Simulation summary

SnP2 [Cmmm], 119Sn Mössbauer spectrum; r²SCAN; chemical isomer shift of tin relative to SnO2 or CaSnO3 2.69 mm/s; Sn quadrupole splitting 1.01 mm/s; zz component of the Sn electric-field-gradient tensor in its principal axis system -12.1 ×10²¹ V/m²; electric field gradient asymmetry η at the tin nucleus 0.17
MgTi2O4 [I41/a]; r2SCAN+U; effective mass of electrons in the (001) plane 1.1 mₑ; electron effective mass along [001] 2.7 mₑ
KNaCuF6 [P312]; r²SCAN; m_e* (DOS) 15 mₑ; effective density of states for electrons at T = 300 K 1.4e+21 cm^-3; spin splitting between the conduction band edges 0.55 eV; effective mass of a hole (m*_h) 36 mₑ; m*_DOS,h 16 mₑ; valence band effective density of states N_v at 300 K 1.7e+21 cm^-3
ThFe2Si2 [I4/mmm]; r²SCAN; net spin moment 0.00 Bohr magnetons per atom
Ba2BiTeO6 [Fm-3m]; r²SCAN; average interband ε₂ between 800 and 2500 nm 0.00
HfZr5In2 [Pbam]; r²SCAN; Hf 5d partial density of states at the Fermi level per eV per Hf atom 0.74; Zr 4d partial density of states at the Fermi level per eV per Zr atom 0.79; In 5s partial density of states at the Fermi level per eV per In atom 0.013; In 5p partial density of states at the Fermi level per eV per In atom 0.19
CuSb2Xe4F20 [I-4]; r2SCAN+rVV10; incompressibility 17 GPa
Ni8Al [I4/mmm]; r²SCAN; average Bader charge of Ni -0.26 e; average Bader charge of Al 2.10 e
BaIn4Ga2 [Cmmm]; r²SCAN; Ga–Ga nearest-neighbor distance 2.61 Å; In–Ga nearest-neighbor distance 2.84 Å; Ba–Ga nearest-neighbor distance 3.72 Å
CaTi8S16 [P-3m1]; r2SCAN+rVV10; Ca 3d partial density of states at the Fermi level per eV per Ca atom 0.073; Ti 3d partial density of states at the Fermi level per eV per Ti atom 1.05; S 3p partial density of states at the Fermi level per eV per S atom 0.11
CoAsO4 [Imma]; r2SCAN+U; As–O nearest-neighbor distance 1.80 Å; Co–O nearest-neighbor distance 1.91 Å
La2PtCu3Ga4 [P-4m2]; r²SCAN; average Bader charge of La 1.56 e; average Bader charge of Pt -1.27 e; average Bader charge of Cu -0.50 e; average Bader charge of Ga -0.09 e
Hf3TaMn3Fe5 [P3m1]; r²SCAN; absolute value of eQV_zz/h at the manganese nucleus 19.3 MHz; frequency of the uppermost Mn NQR line 5.78 MHz
MnRhIr2 [I4/mmm]; r²SCAN; absorptive part of the interband relative permittivity at 3 eV 22; absorptive part of the interband relative permittivity at 5 eV 5.9
SrCuInS3 [Cmcm]; r²SCAN; mean atomic volume 20.8 Å^3/atom
CaLa2P2 [P4/mbm]; r2SCAN+rVV10; ρλ along the worst axis 62.0 ×10⁻¹⁶ Ω m²